DFT results

At the DFT (r2SCAN) level, tetragonal Pt$_4$Cu$_3$Si (space group #139) shows a magnetic moment per atom of 0.00 μ_B/atom.